DFT results

crystal	space group	case	functional	remark	result
AlC$_2$Ti	P4/mmm, No. 123	on the lattice of HfAlC2	r2SCAN	-	avg. NN distance r$_{NN}$ 2.226 Å; mean distance d$_{avg}$ of the 6 nearest atoms from the Ti site 2.250 Å
ordered Cd$_{0.25}$Hg$_{0.25}$Zn$_{0.5}$Te	P3m1, No. 156	-	r2SCAN	-	ρ 6.207 g/cm³; avg. NN distance r$_{NN}$ 2.718 Å; unit-cell edge length a 4.462 Å; unit-cell parameter c 14.80 Å; mean distance d$_{avg}$ of the 4 nearest atoms from the Te site 2.750 Å
Ga$_2$MgSe$_2$Te$_2$	C2, No. 5	-	PBEsol	-	bulk modulus 33 GPa
F$_5$PdRb$_2$	P4/mmm, No. 123	at 2.5 GPa	PBEsol	-	density of states within about 0.2 eV of the Fermi energy 0.064 states/eV per atom
zirconium(IV) telluride	R-3m, No. 166	+2.4% uniaxial strain along [11-20]	vdW-DF3-opt2	-	density of states within about 0.2 eV of the Fermi energy 0.299 states/eV per atom; average v$_F$ 4.949 10⁵ m/s; strain energy 3.006 meV/atom; uniaxial tensile stress (negative in compression) 1.337 GPa
ordered SnS$_{0.5}$Se$_{1.5}$	P-1, No. 2	-	HSEsol	-	calculated minimum direct energy gap 1.112 eV
AlMgZr$_6$	P4/mmm, No. 123	-	EAM (force field)	-	frequency of the lowest Γ-point optical mode (negative values denote imaginary frequencies) 88.57 1/cm
O$_6$PbSc$_2$Sn	R3, No. 146	-	HSE06	-	volume 13.0 Å³/atom
MoTa	Cmme, No. 67	-	HSE06	-	E$_{form}$ -0.08 eV atom⁻¹
MoPt$_2$	Immm, No. 71	-3% uniaxial strain along [010]	MEAM (force field)	-	frequency of the lowest Γ-point optical mode (negative values denote imaginary frequencies) 98.48 1/cm
Ba$_2$H$_7$Mn	Cm, No. 8	-	PBEsol	-	E$_{form}$ -0.43 eV atom⁻¹
Ag$_2$PdPt	P4/mmm, No. 123	-	MACE-MPA-0 (machine-learned potential)	-	isotropic shear modulus μ (Hill approximation) 41.16 GPa; Hill Young's modulus E$_H$ 111.0 GPa; c$_{11}$ 210.8 GPa; c$_{12}$ 53.67 GPa; c$_{13}$ 102.8 GPa; c$_{33}$ 154.8 GPa
MoS$_3$TaTe	P3m1, No. 156	+1% biaxial strain in the (0001) plane	rVV10	-	spin polarization near E$_F$ -5.36 %; largest local magnetic moment (spin contribution) 0.257 Bohr magnetons; strain energy 2.191 meV/atom; direction-averaged in-plane stress σ$_{ip}$ (positive for tension) 1.612 GPa
InIrOsTi	F-43m, No. 216	-	PBEsol	-	volume 15.4 Å³/atom
SnPtS4	Imma	-	PET-OMAD-S (machine-learned potential)	without LO-TO splitting	top zone-centre optical mode 329 1/cm
Ag$_2$Au	C2/m, No. 12	-2.25% biaxial strain in the (001) plane, other dimensions held	CHGNet 0.3.0 (machine-learned potential)	without LO-TO splitting	top zone-centre optical mode 166 1/cm